HSE06-D3(BJ)//r2SCAN+rVV10 gives the reaction N-H* + Hf(NMe2)4 → N-Hf(NMe2)3* + HNMe2 (Hf(NMe2)4 = tetrakis(dimethylamido)hafnium) at a full inhibitor layer of CF3COOH (bound by CF3COOH + NH2* → C2O2F3* + NH3; 3.4 per nm²) on amorphous Si$_3$N$_4$ surface with 4.3 NH$_2$ nm⁻² and 4.3 NH nm⁻² (1.16 nm² of surface per supercell) (remark: not checked against measurements; its edge-sharing tetrahedra may be unusually reactive; one patch of a glass that a learned potential made; the slab has a lower form) a transition-state energy (relative to the separated reactants) of 1.08 eV, an activation barrier (from the adsorbed state) of 1.67 eV, a shift of the transition-state energy by the inhibitor (inhibited less uninhibited surface, each at its best site) of 2.01 eV, a reaction energy (from the separated reactants to the adsorbed products) of 0.97 eV and a reaction energy (from the separated reactants to the separated products) of -0.10 eV. HSE06 (partly with r2SCAN force constants) + T-matrix and Boltzmann transport gives $\mathrm{Be_{In}}$ in GaInO$_4$Zn (R3m) (ordered approximant, charge state q = -1, with Be off-centering, 1 x 10^20 defects per cm³, electron–phonon scattering not included, orientational average) (remark: the same calculation in r2SCAN missed its lab check on dopants that give free carriers; the defect's scattering is probably a little low; the real, disordered material conducts heat much less well) a lattice thermal conductivity at 200 K of 33.5 W/(m K), a lattice thermal conductivity at 400 K of 15.3 W/(m K) and a lattice thermal conductivity at 600 K of 10.0 W/(m K). HSE06 hybrid DFT gives $\mathrm{B_{Al}}$ in wurtzite AlN (charge +1, spin 1/2, about Cs symmetry, nucleus: Al with 4 N at 1.86 to 1.88 Å, 1.88 Å from the atom with the most spin, mean of 2 alike) (remark: the isotropic part lacks core polarization) an isotropic ²⁷Al hyperfine coupling a of -28.1 MHz and an axial ²⁷Al hyperfine coupling b (A∥ = a + 2b) of 1.23 MHz. DFT-LDA predicts that wurtzite Ga$_{0.75}$Sc$_{0.25}$N with oxygen substituted on 12.5% of anion sites and a compensating cation-vacancy concentration of 4.17% of cation sites (cell and ions relaxed to zero stress, one Ga$_{34}$Sc$_{12}$N$_{42}$O$_6$ SQS cell, single ferroelectric domain) (remark: not checked against measurements) has an elastic constant C11 of 273 GPa, an elastic constant C12 of 136 GPa, an elastic constant C13 of 109 GPa, an elastic constant C33 of 238 GPa and an elastic constant C44 of 74 GPa. r2SCAN meta-GGA gives an O vacancy near the interface of amorphous SiO2 on amorphous InGaZnO4 (0.1 Å into the amorphous SiO2 from interface 2, at a site bonded to 2 In + 1 Si) (remark: one site in one model; a metastable level in HSE06; the same calculation in HSE06 missed its lab check) a transition level above valence band of amorphous InGaZnO4 (+1/0) of 0.47 eV. RPBE//rev-vdW-DF2 gives the reaction Si3H8* + Br* → SiH3SiH2SiH2* + HBr* on Si-terminated C54-TiSi2(111) an activation barrier from the separately adsorbed reactants of 1.08 eV. PBE0-D3(BJ)//ωB97X-D3(BJ) gives loss of neutral O$_2$CH on electron ionization of gas-phase Al(O$_2$CH) to leave Al⁺ and 2 free electrons (remark: not checked against measurements) a thermochemical threshold energy at 0 K of 11.24 eV. transition-state theory with Eckart tunneling on ωB97M-V//ωB97X-D3(BJ) predicts that the gas-phase reaction WF6 + Si(OH)(CH3)(OSiH3)2 → W(OSi(CH3)(OSiH3)2)F5 + HF (second reactant: a molecular model of a silanol beside a methyl; surface modeled: a low-k organosilicate) (remark: not checked against measurements) has a log10 of the reaction probability per collision (100 °C, high-pressure limit) of -13.4, a log10 of the reaction probability per collision (200 °C, high-pressure limit) of -12.0, a log10 of the reaction probability per collision (300 °C, high-pressure limit) of -11.1 and a log10 of the reaction probability per collision (400 °C, high-pressure limit) of -10.4.